Calculated properties

Q: What does MS0 give for a Mo dopant on a Ti site (MoTi) in cubic Ti3AuH3 in Pm-3n (1 in 12)?
A: The DOS within ~0.4 eV of E_F is 0.464 states/eV per atom.

Q: What does PBEsol give for the (11-20) hexagonal Ag3Cu surface in P-6m2 (5.6 Å film)?
A: The γ_surf is 1.2 J m-2.

Task: estimate the AM05 result for a neutral Te interstitial in Sc4P3Te in P63/mmc (48-atom cell, from the pure elements) (remark: doubtful: it includes the strain energy of another functional's geometry).
Answer: energy of formation 3.5 eV

Task: estimate the LDA result for a nanosheet of monoclinic MgZnBi in C2/m (1 layer).
Answer: DOS within ~0.2 eV of E_F 0.213 states/eV per atom

Task: estimate the PBEsol result for tetragonal Co2PtSi2 in P4/mbm (remark: without LO-TO splitting).
Answer: maximum zone-center phonon frequency (no LO-TO splitting) 422 cm⁻¹

Q: What does PBEsol give for the (11-20) trigonal MgZnS2 surface in P3m1 (9.7 Å film)?
A: The electron affinity χ is 3.3 eV.

Q: What does LDA give for a film with its surfaces parallel to the (100) planes of YPd2Ga (about 7 Å thick)?
A: The WF is 4.6 eV.

Q: What does HSE06 give for the (100) surface of LaAu2Zn2 in I4/mmm (4.1 Å film)?
A: The computed VBM–CBM gap is 0.0 eV.

Q: What does HSE06+D3(BJ) give for a Se dopant on a Te site (SeTe) in monoclinic NbTeBr3 in P2/c (1 in 8)?
A: The computed largest spacing between adjacent energy levels near the Fermi level is 1.519 eV and the computed E_gap (HOMO-LUMO) is 1.519 eV.

Q: What does SOGGA give for the (110) surface of Ba4Mg5La in P4/mmm (11.8 Å film)?
A: The computed VBM–CBM gap is 0.0 eV.

Task: estimate the HSE06 result for the (110) orthorhombic CdAs2 surface in Pna21 (9.9 Å film) (remark: doubtful: it includes the strain energy of another functional's geometry).
Answer: γ_surf 0.4 J m-2

Task: estimate the GAM result for the (100) surface of CaRhSiN in P4/nmm (3.9 Å film) (remark: doubtful).
Answer: DOS within ~0.2 eV of E_F 0.175 states/eV per atom

Q: What does PBEsol give for a film with its surfaces parallel to the (001) planes of Sr2NF (about 13 Å thick, with Br for the outermost F)?
A: The nearest-neighbor distance averaged over all atoms is 2.570 Å, the distance between the outermost atomic planes is 13.06 Å and the first-neighbor distance from a substitutional site to the film's host atoms is 3.067 Å.

Task: estimate the HSE06 result for the (001) monoclinic GdNbO4 surface in P2/c (10.6 Å film) (remark: doubtful: it includes the strain energy of another functional's geometry).
Answer: γ_surf 0.9 J m-2

Q: What does HSE06 give for the (10-10) trigonal Mg2Ir3Sb surface in P-3m1 (11.5 Å film)?
A: The WF is 4.2 eV.

Q: What does HSE06 give for a Ge dopant on an O site (GeO) (next to 2 Sc and 1 Ta) in wolframite-type ScTaO4 (1 in 16)?
A: The computed largest spacing between adjacent energy levels near the Fermi level is 2.039 eV and the computed E_gap (HOMO-LUMO) is 1.293 eV.

Task: estimate the SevenNet-0 (machine-learned potential) result for a neutral Sb monovacancy (VSb) in tetragonal MgNi9Sb2 in P4/mmm (48-atom cell, from the pure elements).
Answer: energy of formation 2.5 eV

Task: estimate the LDA result for the (100) orthorhombic Hf2IrSi2 surface in Immm (3.8 Å film).
Answer: DOS within ~0.2 eV of E_F 0.885 states/eV per atom

Q: What does HSE06 give for orthorhombic Nb6Mo2CoNi3Cu4 in Fmm2?
A: The net spin moment is 0.0 μB per atom.

Task: estimate the PBEsol result for HfZrN in P3m1.
Answer: compression modulus 169 GPa

Task: estimate the r2SCAN result for a neutral Nb monovacancy (VNb) (site 3 of 3) in orthorhombic TaNb3N4 in Amm2 (24-atom cell).
Answer: average outward relaxation of the first-neighbor shell around the defect 0.118 Å and maximum atomic displacement in the host lattice 0.152 Å

Q: What does LDA give for orthorhombic Hf4Ti2SiGe3 in Amm2 (remark: doubtful: it includes the strain energy of another functional's geometry)?
A: The mixing energy relative to Hf2TiSi2 and Hf2TiGe2 in the P4/mbm structure is 0.583 meV atom⁻¹.

Q: What does PBEsol give for a neutral O monovacancy (VO) (next to 2 Fe and 1 Sc) in orthorhombic ScBiFe2O6 in Amm2 (30-atom cell) (remark: not the ground state)?
A: The net μ_spin per cell is 28 μ_B and the maximum local spin moment is 3.632 μ_B.

Q: What does HSE06 give for the (10-10) surface of Y3AsS2 in P-3m1 (13.6 Å film) (remark: doubtful: it includes the strain energy of another functional's geometry)?
A: The γ_surf is 1.2 J m-2.